Calculated properties

R-3m ScAlCO(01-12) on P63/mmc MoSe2(0001) by r2SCAN+rVV10 with HSE06 band edges -> valence band step from MoSe2 to ScAlCO 1.11 eV, conduction band step from MoSe2 to ScAlCO 0.875 eV
F-43m BeSe(110) covered by F-43m CdS(110) by r2SCAN+rVV10 with HSE06 band edges -> valence band step from BeSe to CdS -0.356 eV, conduction band step from BeSe to CdS -1.58 eV
PtSe2 on PtSSe by HSE06 with r2SCAN's spin-orbit shift -> calculated E_g(PtSSe) 2.11 eV, calculated E_g(PtSe2) 1.74 eV
P-6m2 NbN(10-10)/R-3m CaCN2(01-12) by r2SCAN+rVV10 (remark: this method failed a lab check: work of separation) -> work of separation W_sep 0.749 J/m^2
Pd(001)–HfSiO4(101) (zircon structure) interface by r2SCAN+rVV10 with HSE06 band edges -> electron injection barrier 4.29 eV
F-43m BAs(110)/Fd-3m Ge(110), lattice match 4 by r2SCAN+rVV10 -> work of separation W_sep 1.81 J/m^2, shortest film–substrate distance 2.07 Å, dipole-induced potential shift at the interface 0.856 eV
Fm-3m VN(100)/Pbam PbZrO3(001) stack by r2SCAN+rVV10 with HSE06 band edges (remark: this method failed a lab check: a barrier's change between two metals on one substrate) -> electron injection barrier 0.452 eV, hole injection barrier 3.08 eV
I4/mcm CuAl2(110)/P6_3mc CdS(0001)A by r2SCAN+rVV10 -> shortest film–substrate distance 2.28 Å, dipole-induced potential shift at the interface -0.350 eV
NiHf3C (space group No. 63), (010) surface, spin polarization neglected by r2SCAN meta-GGA -> workfunction 3.89 eV
P-6m2 NbN(10-11) on F-43m ZnS(110) by r2SCAN+rVV10 (remark: this method failed a lab check: work of separation) -> work of separation W_sep 2.24 J/m^2
Fm-3m Pd(110) on Pbam Pb3O4(100) by r2SCAN+rVV10 -> shortest film–substrate distance 2.03 Å, dipole-induced potential shift at the interface -0.202 eV
C222_1 Y3TaO7(010) covered by I4/mcm Ba3SiO5(001), lattice match 2 by r2SCAN+rVV10 with HSE06 band edges -> valence band step from Y3TaO7 to Ba3SiO5 1.09 eV, conduction band step from Y3TaO7 to Ba3SiO5 0.959 eV
SrSnO3/SrZrO3 heterostructure on SrZrO3(001) by a dielectric-dependent hybrid+SOC -> valence band step from SrZrO3 to SrSnO3 -0.0692 eV, calculated E_g(SrSnO3) 4.02 eV, calculated E_g(SrZrO3) 5.93 eV
2D heterostructure WSeS/PtTeS by r2SCAN+rVV10 -> interlayer binding energy 16.4 meV Å⁻², interfacial distance 3.28 Å, interface dipole (ID) -0.141 eV
WMg3O6 (space group No. 14) by r2SCAN meta-GGA -> cell volume per atom 10.2 Å3/atom
P6_3/m Si3N4(10-10) covered by Ia-3 AgSbF6(110) by r2SCAN+rVV10 with HSE06 band edges -> valence band step from Si3N4 to AgSbF6 -0.642 eV, conduction band step from Si3N4 to AgSbF6 -3.10 eV
P-3m1 La2O2S(01-11)/Fd-3m Ge(100), lattice match 2 by r2SCAN+rVV10 -> work of separation W_sep 0.853 J/m^2, shortest film–substrate distance 2.05 Å, dipole-induced potential shift at the interface -1.97 eV
R-3 ZnGeO3(0001)/R-3m SnSb2Te4(0001) by r2SCAN+rVV10 -> work of separation W_sep 0.438 J/m^2, shortest film–substrate distance 2.90 Å, dipole-induced potential shift at the interface 0.640 eV
ordered Ge0.125Si0.875 (space group No. 160) by HSE06 with spin-orbit coupling where it matters, over all directions -> electron effective mass 0.28 mₑ
InGaP (50% In)/In0.5Al0.375Ga0.125P heterostructure on GaAs0.75P0.25(001) by HSE06+SOC -> conduction band step from In0.5Ga0.5P to In0.5Al0.375Ga0.125P 0.0261 eV, valence band step from In0.5Al0.375Ga0.125P to In0.5Ga0.5P 0.199 eV, calculated E_g(In0.5Ga0.5P) 1.97 eV, calculated E_g(In0.5Al0.375Ga0.125P) 2.20 eV
R3m GeTe(11-20)/I-42d ZnGeP2(110) by r2SCAN+rVV10 -> work of separation W_sep 0.694 J/m^2, shortest film–substrate distance 2.41 Å, dipole-induced potential shift at the interface -0.253 eV
K0.5Ag0.5NbO3/Sr0.5Pb0.5Hf0.75Sn0.25O3 on PrScO3(001) by a dielectric-dependent hybrid+SOC -> valence band step from Sr0.5Pb0.5Hf0.75Sn0.25O3 to K0.5Ag0.5NbO3 -0.409 eV, calculated E_g(K0.5Ag0.5NbO3) 2.70 eV, calculated E_g(Sr0.5Pb0.5Hf0.75Sn0.25O3) 4.25 eV
InGaAs (18.75% In)/Al0.875Ga0.125As0.8125P0.1875 heterostructure on GaAs(001) by HSE06+SOC -> conduction band step from In0.1875Ga0.8125As to Al0.875Ga0.125As0.8125P0.1875 0.260 eV, valence band step from Al0.875Ga0.125As0.8125P0.1875 to In0.1875Ga0.8125As 0.654 eV, calculated E_g(In0.1875Ga0.8125As) 1.03 eV, calculated E_g(Al0.875Ga0.125As0.8125P0.1875) 1.95 eV
Al2InN3 (space group No. 36) by HSE06 with spin-orbit coupling where it matters, over all directions -> electron effective mass 0.29 mₑ